r²SCAN gives an O(N) center (next to 6 Mo) in trigonal TaMoCN (P3m1) (12.5% O) an average DOS within approximately ±0.4 eV of the Fermi level of 0.338 states/eV per atom.
PBEsol predicts that cubic ordered GaSb0.75As0.25 (P-43m) has an average DOS within approximately ±0.4 eV of the Fermi level of 0.040 states/eV per atom, a G_VRH of 32.77 GPa, an aggregate Young's modulus Y (VRH) of 82.03 GPa, a mixing enthalpy with respect to F-43m GaAs and F-43m GaSb of 21.44 meV atom⁻¹, a Poisson's ratio (Hill) of 0.252 and an empirically estimated Vickers hardness of 4.949 GPa.
optB88-vdW predicts that a Ta(W)⁰ center in trigonal TaWMoP3 (P3m1) (24-atom cell) has an average DOS within approximately ±0.4 eV of the Fermi level of 0.402 states/eV per atom.
PBE predicts that a La(i)⁰ center in tetragonal LaAuAl3 (I4mm) (25-atom cell) has an average DOS within approximately ±0.4 eV of the Fermi level of 0.378 states/eV per atom.
LDA predicts that a sheet of RhAsI (remark: doubtful) has an average DOS within approximately ±0.4 eV of the Fermi level of 0.589 states/eV per atom.
rev-vdW-DF2 predicts that As substituting for Ge in B20 RhGe (P213) (1 in 16) has an average DOS within approximately ±0.4 eV of the Fermi level of 0.298 states/eV per atom.
PBEsol gives a neutral W-on-Mo antisite in WMo (Cmme) (36-atom cell) an average DOS within approximately ±0.4 eV of the Fermi level of 0.538 states/eV per atom.
SCAN predicts that a V(Ag)⁰ center in cubic Li2AgSn (F-43m) (32-atom cell) has an average DOS within approximately ±0.4 eV of the Fermi level of 0.284 states/eV per atom.
PBE gives Ta substituting for Zr in C16 Zr2Ni (I4/mcm) (1 in 16) an average DOS within approximately ±0.4 eV of the Fermi level of 1.155 states/eV per atom.
PW91 gives TaNb2N3 (Amm2) an average DOS within approximately ±0.4 eV of the Fermi level of 0.108 states/eV per atom.
LDA predicts that orthorhombic W3Ge2Si4 (Fmm2) has an average DOS within approximately ±0.4 eV of the Fermi level of 0.172 states/eV per atom.
PBEsol gives a neutral Y vacancy in YAgMg (P31m) (27-atom cell) an average DOS within approximately ±0.4 eV of the Fermi level of 0.817 states/eV per atom.
PBEsol predicts that a Fe(i)⁰ center in cubic iron (Fm-3m) (27-atom cell) (remark: doubtful: the cells may be in different spin or electronic states, so their differences needn't come from the stated change) has an average DOS within approximately ±0.4 eV of the Fermi level of 1.348 states/eV per atom, a spin polarization near the Fermi level of -4.91 %, a net magnetic moment of the simulation cell (spin only) of 4.428 Bohr magnetons and a maximum atom-resolved spin moment of 1.809 Bohr magnetons.
r²SCAN gives a V(N)⁰ center (next to 3 Mo and 3 Ta) in hexagonal WMo2TaN4 (P-6m2) (32-atom cell) an average DOS within approximately ±0.4 eV of the Fermi level of 0.365 states/eV per atom.
PBEsol gives AgCuSn (I4/mmm) an average DOS within approximately ±0.4 eV of the Fermi level of 0.332 states/eV per atom.
PBE predicts that a V(Nb)⁰ center in cubic BaSrNb2O6 (Fm-3m) (30-atom cell) has an average DOS within approximately ±0.4 eV of the Fermi level of 0.075 states/eV per atom.
r²SCAN gives trigonal Ta6C2N (P312) an average DOS within approximately ±0.4 eV of the Fermi level of 0.311 states/eV per atom.
AM05 predicts that Mo2CuNiAl8 (P4/mmm) has an average DOS within approximately ±0.4 eV of the Fermi level of 0.196 states/eV per atom.
GFN1-xTB (tight binding) predicts that a V(Pt)⁰ center in trigonal TiPtS4 (P-3m1) (24-atom cell) (remark: doubtful: it relaxed to a cell whose proportions differ from the given one's by over 8%) has an average DOS within approximately ±0.4 eV of the Fermi level of 0.830 states/eV per atom.
r²SCAN+D4 predicts that a neutral Cd vacancy in CdO (Fm-3m) (32-atom cell) (remark: doubtful: the average over energy may be far from the value at the Fermi level itself, and can even change the other way) has an average DOS within approximately ±0.4 eV of the Fermi level of 0.327 states/eV per atom.
PBEsol gives a Pt(Au) center in hexagonal AuCu3 (P-6m2) (11.1% Pt) (remark: doubtful) an average DOS within approximately ±0.4 eV of the Fermi level of 0.305 states/eV per atom.
PBE+D3(BJ) predicts that a Te(Sb) center in tetragonal magnesium silver antimonide (I-4m2) (under +1.2% of biaxial strain in the (001) plane, 1 in 8) has an average DOS within approximately ±0.4 eV of the Fermi level of 0.175 states/eV per atom.
PBEsol gives a P(C) center (next to 3 Ta and 3 Ti) in trigonal TiTaNbC3 (P3m1) (8.33% P) an average DOS within approximately ±0.4 eV of the Fermi level of 0.339 states/eV per atom.
PBEsol gives a H(O) center (next to 2 Ir and 1 Ti) in orthorhombic TiIrO4 (Cmmm) (1 in 16) an average DOS within approximately ±0.4 eV of the Fermi level of 0.308 states/eV per atom.